| formula | system | theory | remark | d_min(N–V_O) [angstrom] | shortest N–N distance [angstrom] | shortest distance from O vacancy to N [Å] | mean Δ(bond vector) far from dopants [angstrom] |
|---|---|---|---|---|---|---|---|
| a free-standing (111) film of 6 cation layers cut from polar orthorhombic (Pca21) Hf0.5Zr0.5O2 | polar axis c, Hf and Zr in alternate planes, with 1 × (OH⁻ added on the positive face and H⁺ added on the negative face), doped with 2 N for O and 1 O vacancy per 45 Å² cell, dopants in the outermost cation layer at the polarization's positive face | r2SCAN+rVV10 | not checked against measurements; includes a lasting rearrangement of the host | 4.08 | 2.80 | 3.19 | 0.00 |